DFT results

Compound  Theory  Remark  Result
H interstitial in an amorphous Sn-Zn mixed oxide (Sn:Zn = 2:1 by moles of metal)  DFT-HSE06  a learned potential made the glass; not checked against measurements; the RPA puts such levels lower in energy  σ[ε(+1/-1)] over sites (q = -1: hydride only) 0.22 eV
H interstitial in an amorphous In-Sc mixed oxide (In:Sc = 5:1 by moles of metal)  DFT-r2SCAN  a learned potential made the glass; not checked against measurements; the RPA puts such levels lower in energy; some of its traps are shallow in r2SCAN, and may ionise in a larger cell  σ of ε(+1/-1) over sites 0.24 eV; SD of the (+1/-1) CTL over sites, with any downhill hop taken in both charge states 0.27 eV
H_i defect in amorphous In-Ga-Sn oxide, cation ratio In:Ga:Sn = 1:1:1  HSE06 (relaxed in HSE06)  a learned potential made the glass; not checked against measurements; the RPA puts such levels lower in energy; some of its traps are shallow in r2SCAN, and may ionise in a larger cell  σ of ε(+1/-1) over sites 0.23 eV; SD of the (+1/-1) CTL over sites, with any downhill hop taken in both charge states 0.24 eV
O_i defect in amorphous In-Ga-Zn oxide, cation ratio In:Ga:Zn = 2:3:1  HSE06 (relaxed in HSE06)  a learned potential made the glass; not checked against measurements, and a related check on crystals missed  σ of ε(0/-2) over sites 0.21 eV; σ of ε(0/-1) over sites 0.31 eV; σ of ε(-1/-2) over sites 0.28 eV; σ[ε(0/-2) − E$_V$] over sites 0.21 eV; σ[ε(0/-1) − E$_V$] over sites 0.32 eV; σ[ε(-1/-2) − E$_V$] over sites 0.28 eV
H interstitial in an amorphous In-Sb mixed oxide (In:Sb = 5:1 by moles of metal)  DD-PBE0  a learned potential made the glass; not checked against measurements; some of its traps are shallow in r2SCAN, and may ionise in a larger cell  σ of ε(+1/-1) over sites 0.16 eV; SD of the (+1/-1) CTL over sites, with any downhill hop taken in both charge states 0.19 eV
H_O in a-GaSnO (Ga:Sn = 1:1)  DD-PBE0  a learned potential made the glass; not checked against measurements; some of its traps are shallow in r2SCAN, and may ionise in a larger cell; at some sites another trap is over 1 eV lower  σ of ε(+1/-1) over sites 0.37 eV; SD of the (+1/-1) CTL over sites, with any downhill hop taken in both charge states 0.48 eV
Cl-for-O substitution in amorphous Ga-Zn oxide with 5 Ga to every 1 Zn  HSE06 (relaxed in HSE06)  a learned potential made the glass; not checked against measurements  σ of ε(+1/-1) over sites 0.36 eV
interstitial H in amorphous Al-Sn-Zn oxide (Al:Sn:Zn = 1:2:4)  DD-PBE0  a learned potential made the glass; not checked against measurements  σ[ε(+1/-1)] over sites (q = -1: hydride only) 0.25 eV